Calculated properties

r²SCAN-D4/SMD//B3LYP-D4 run on Si–O bond cleavage in Si(OH)₃-OSn(OH)₃ (tin silicate cluster model) by OH⁻ in aqueous solution, 1 M etchant, 3 more waters treated explicitly, associative channel, distinct from the lowest-lying path found (remark: this method missed its lab check; the metal has fewer neighbors than in many solids, so may react far more easily than its film; the metal may hold too few waters; forms with a further bridge, which can be much lower, were left out) finished: Δ‡G at 25 °C (greatest increase from the reactants or any preceding local minimum) = 93.4 kJ/mol
r²SCAN-D4/SMD//B3LYP-D4 run on the aqueous cleavage of the Si-N bond of Si(NH2)3-NHSiH3 (a cluster model of silicon nitride) by water (helped by H3PO4), 3 further explicit waters, etchant at 1 mol/L, a second alternative to the lowest path found, associative path (remark: this method missed its lab check; ωB97M-V's Si-N barriers are far below those from measured etch rates) finished: Δ‡G at 25 °C (greatest increase from the reactants or any preceding local minimum) = 71.6 kJ/mol
ωB97M-V/SMD//B3LYP-D4 run on the aqueous cleavage of the Si-Si bond of Si(SiH3)2(OH)-SiH3 (a cluster model of silicon) by water, 2 further explicit waters, in pure water, a second alternative to the lowest path found, direct path with no adduct (remark: this method missed its lab check) finished: Δ‡G at 25 °C (greatest increase from the reactants or any preceding local minimum) = 120.6 kJ/mol
DLPNO-CCSD(T)/CBS//B3LYP-D4 plus ωB97M-V/SMD solvation run on breaking of the silicon-silicon bond in Si(OH)₃-SiH₃ (a molecular model of silicon) by HCl under aqueous conditions, 3 extra explicit H2O, [preassociated etchant] = 1 M, associative alternative to the lowest-energy path found (remark: this method missed its lab check) finished: Δ‡G at 25 °C (greatest increase from the reactants or any preceding local minimum) = 132.5 kJ/mol
r²SCAN-D4/SMD//B3LYP-D4 run on the aqueous oxidation of the Si-H bond of Si(OSiH3)(SiH3)(OH)-H (a cluster model of silicon with oxygen) by H2O2, 3 further explicit waters, etchant at 1 mol/L, multistep oxidation (remark: this method missed its lab check) finished: Δ‡G at 25 °C (greatest increase from the reactants or any preceding local minimum) = 54.6 kJ/mol, decadic logarithm of the Eyring–Polanyi rate per bond in s⁻¹ at 25 °C with etchant at 1 mol dm⁻³ = 3.2
PBE0-D3(BJ)/SMD//B3LYP-D4 run on aqueous cleavage of the Si-O bond of Si(CH2SiH3)(OH)2-OSiH3 (a cluster model of a low-k film or a silane's monolayer) by HF2⁻, microsolvated by 3 extra waters, 1 mol/L etchant, associative route (remark: this method missed its lab check; a lower path may exist) finished: Δ‡G at 25 °C (greatest increase from the reactants or any preceding local minimum) = 78.3 kJ/mol, decadic logarithm of the Eyring–Polanyi rate per bond in s⁻¹ at 25 °C with etchant at 1 mol dm⁻³ = -0.9
ωB97M-V/SMD//B3LYP-D4 run on aqueous cleavage of the Ge-Ge bond of GeH3-GeH3 (a cluster model of germanium) by water, direct pathway with no adduct intermediate, in pure water, 3 extra water molecules treated explicitly (remark: this method missed its lab check; rough, as its top isn't a saddle; ωB97M-V's barriers for Ge and SiGe are far above those from measured etch rates) finished: Δ‡G at 25 °C (greatest increase from the reactants or any preceding local minimum) = 165.8 kJ/mol, common logarithm of the transition-state theory (TST) rate per bond per second in pure water at 25 °C = -16.3
r²SCAN-D4/SMD//B3LYP-D4 run on aqueous reaction of HF with BF₂-OSi(OH)₃ (a model cluster for borosilicate glass) that breaks the B–O bond, microsolvated by 3 extra waters, 1 mol/L etchant, associative route (remark: this method missed its lab check; rough, as its top isn't a saddle) finished: Δ‡G at 25 °C (greatest increase from the reactants or any preceding local minimum) = 89.2 kJ/mol, decadic logarithm of the Eyring–Polanyi rate per bond in s⁻¹ at 25 °C with etchant at 1 mol dm⁻³ = -2.8
DLPNO-CCSD(T)/CBS//B3LYP-D4 plus ωB97M-V/SMD solvation run on F⁻ attack on a GeHF₂-SiH₃ cluster representing SiGe with Ge–Si bond rupture in aqueous medium, microsolvated by 3 extra waters, 1 mol/L etchant, associative route (remark: this method missed its lab check; B3LYP-D4 and ωB97M-V disagree, so the saddle may be misplaced; ωB97M-V's barriers for Ge and SiGe are far above those from measured etch rates) finished: Δ‡G at 25 °C (greatest increase from the reactants or any preceding local minimum) = 168.2 kJ/mol, decadic logarithm of the Eyring–Polanyi rate per bond in s⁻¹ at 25 °C with etchant at 1 mol dm⁻³ = -16.7
r²SCAN-D4/SMD//B3LYP-D4 run on aqueous acid attack by H₃O⁺ on cluster-modeled SiCN (Si(OH)₃-NHCH₃) with hydrolytic Si-N bond rupture, 1 M etchant, 3 more waters treated explicitly, associative channel, distinct from the lowest-lying path found (remark: this method missed its lab check; ωB97M-V's Si-N barriers are far below those from measured etch rates) finished: Δ‡G at 25 °C (greatest increase from the reactants or any preceding local minimum) = 34.5 kJ/mol
LC-ωPBE-D3(BJ)/SMD//B3LYP-D4 run on H₂O₂-induced oxidation in water of the Si–Ge linkage in a SiH₂(OH)–Ge(SiH₃)₃ cluster representing SiGe, 3 extra explicit H2O, [etchant] = 1 M, multistep oxidation pathway (remark: this method missed its lab check; ωB97M-V's barriers for Ge and SiGe are far above those from measured etch rates) finished: Δ‡G at 25 °C (greatest increase from the reactants or any preceding local minimum) = 117.1 kJ/mol, decadic logarithm of the Eyring–Polanyi rate per bond in s⁻¹ at 25 °C with etchant at 1 mol dm⁻³ = -7.7
PBE0-D3(BJ)/SMD//B3LYP-D4 run on the aqueous cleavage of the Si-Si bond of Si(OH)3-SiH2OH (a cluster model of silicon) by water, 3 further explicit waters, in pure water, an alternative to the lowest path found, associative path (remark: this method missed its lab check) finished: Δ‡G at 25 °C (greatest increase from the reactants or any preceding local minimum) = 107.6 kJ/mol
ωB97M-V/SMD//B3LYP-D4 run on HF/HCl-induced Si–O scission in SiF₃-OSi(OH)₃ (a cluster mimicking SiO₂) in aqueous medium, with 3 extra water molecules treated explicitly, 1 mol L⁻¹ preassembled etchant, via an associative pathway (remark: this method missed its lab check) finished: Δ‡G at 25 °C (greatest increase from the reactants or any preceding local minimum) = 27.9 kJ/mol, log10 of the per-bond transition state theory rate in s⁻¹ at 25 °C with 1 M preformed etchant complex = 7.9
ωB97M-V/SMD//B3LYP-D4 run on Si–H cleavage reaction of SiHF₂-H with HF₂⁻ in water, microsolvated by 3 extra waters, 1 mol/L etchant, associative route (remark: this method missed its lab check) finished: Δ‡G at 25 °C (greatest increase from the reactants or any preceding local minimum) = 40.6 kJ/mol, decadic logarithm of the Eyring–Polanyi rate per bond in s⁻¹ at 25 °C with etchant at 1 mol dm⁻³ = 5.7, log k_2 (Eyring, per bond, k_2 in M⁻¹ s⁻¹, 25 °C, infinite dilution) = 7.3
ωB97M-V/SMD//B3LYP-D4 run on F⁻ attack on a Si(OSiH₃)(OH)₂-OH cluster representing SiO₂ with Si–O bond rupture in aqueous medium, microsolvated by 3 extra waters, 1 mol/L etchant, associative route (remark: this method missed its lab check) finished: Δ‡G at 25 °C (greatest increase from the reactants or any preceding local minimum) = 78.6 kJ/mol, decadic logarithm of the Eyring–Polanyi rate per bond in s⁻¹ at 25 °C with etchant at 1 mol dm⁻³ = -1.0, log k_2 (Eyring, per bond, k_2 in M⁻¹ s⁻¹, 25 °C, infinite dilution) = -1.0
LC-ωPBE-D3(BJ)/SMD//B3LYP-D4 run on the aqueous cleavage of the Si-N bond of Si(NH2)2(OH)-NHSiH3 (a cluster model of silicon nitride) by HF with H3PO4, 3 further explicit waters, etchant at 1 mol/L, its parts already together, an alternative to the lowest path found, associative path (remark: this method missed its lab check; ωB97M-V's Si-N barriers are far below those from measured etch rates) finished: Δ‡G at 25 °C (greatest increase from the reactants or any preceding local minimum) = 74.7 kJ/mol
r²SCAN-D4/SMD//B3LYP-D4 run on breaking of the Si-O bond in a cluster model of SiO₂, Si(OSiH₃)(OH)₂-OSiH₃, on reaction with NH₃ in the aqueous phase, 1 M etchant, 3 more waters treated explicitly, associative channel, distinct from the lowest-lying path found (remark: this method missed its lab check) finished: Δ‡G at 25 °C (greatest increase from the reactants or any preceding local minimum) = 108.4 kJ/mol
PBE0-D3(BJ)/SMD//B3LYP-D4 run on aqueous cleavage of the Si-Si bond of SiH(OH)-SiH2 in the ring SiH(OH)(SiH2)3 (a cluster model of amorphous silicon) by HF, microsolvated by 3 extra waters, 1 mol/L etchant, associative route (remark: this method missed its lab check) finished: Δ‡G at 25 °C (greatest increase from the reactants or any preceding local minimum) = 54.9 kJ/mol, decadic logarithm of the Eyring–Polanyi rate per bond in s⁻¹ at 25 °C with etchant at 1 mol dm⁻³ = 3.2
PBE0-D3(BJ)/SMD//B3LYP-D4 run on aqueous acid attack by H₃O⁺ on cluster-modeled InP (In(OH)₂(H₂O)-PH₂) with hydrolytic In-P bond rupture, extra explicit H2O: 3, etchant: 1 mol/L, reaction type: hydrolysis (remark: this method missed its lab check; the metal has fewer neighbors than in many solids, so may react far more easily than its film; the metal may hold too few waters; ωB97M-V's barriers on metals are below measured ones) finished: Δ‡G at 25 °C (greatest increase from the reactants or any preceding local minimum) = 80.2 kJ/mol, decadic logarithm of the Eyring–Polanyi rate per bond in s⁻¹ at 25 °C with etchant at 1 mol dm⁻³ = -1.3
ωB97M-V/C-PCM//B3LYP-D4 run on aqueous cleavage of the Ge-O bond of GeH2(GeH3)-OH (a cluster model of germanium) by F⁻, 1 M etchant, 3 more waters treated explicitly, associative channel, distinct from the lowest-lying path found (remark: this method missed its lab check; rough, as a constrained structure stands in for a saddle) finished: Δ‡G at 25 °C (greatest increase from the reactants or any preceding local minimum) = 93.2 kJ/mol
r²SCAN-D4/SMD//B3LYP-D4 run on aqueous cleavage of the Ge-H bond of GeH(GeH3)2-H (a cluster model of germanium) by OH⁻ with N(CH3)4⁺, with 3 additional explicit waters, etchant as a preformed complex at 1 M, direct adduct-free alternative to the lowest pathway located (remark: this method missed its lab check; ωB97M-V's barriers for Ge and SiGe are far above those from measured etch rates) finished: Δ‡G at 25 °C (greatest increase from the reactants or any preceding local minimum) = 113.4 kJ/mol
ωB97M-V/SMD//B3LYP-D4 run on the aqueous cleavage of the Si-Si bond of Si(SiH3)2(OH)-SiH3 (a cluster model of silicon) by two HF, 3 further explicit waters, etchant at 1 mol/L, its parts already together, an alternative to the lowest path found, associative path (remark: this method missed its lab check) finished: Δ‡G at 25 °C (greatest increase from the reactants or any preceding local minimum) = 109.2 kJ/mol
ωB97M-V/SMD//B3LYP-D4 run on aqueous cleavage of the Si-O bond of SiF2-O in the ring SiF2O(SiH2O)2 (a cluster model of strained SiO2) by acid hydrolysis with H3O⁺, microsolvated by 3 extra waters, 1 mol/L etchant, associative route (remark: this method missed its lab check; probably too high, as the hydronium must stay beside the bond) finished: Δ‡G at 25 °C (greatest increase from the reactants or any preceding local minimum) = 78.6 kJ/mol, decadic logarithm of the Eyring–Polanyi rate per bond in s⁻¹ at 25 °C with etchant at 1 mol dm⁻³ = -1.0, log k_2 (Eyring, per bond, k_2 in M⁻¹ s⁻¹, 25 °C, infinite dilution) = -1.0
r²SCAN-D4/SMD//B3LYP-D4 run on reaction in which H₃PO₄ in water splits the Si–N bond of SiH-NH at one vertex of a Si₄(NH)₆ cage mimicking silicon nitride (all other vertices bearing H), reactants plus 3 explicit H2O, etchant conc. 1 M, direct non-adduct route (remark: this method missed its lab check; ωB97M-V's Si-N barriers are far below those from measured etch rates) finished: Δ‡G at 25 °C (greatest increase from the reactants or any preceding local minimum) = 5.7 kJ/mol, decadic logarithm of the Eyring–Polanyi rate per bond in s⁻¹ at 25 °C with etchant at 1 mol dm⁻³ = 11.8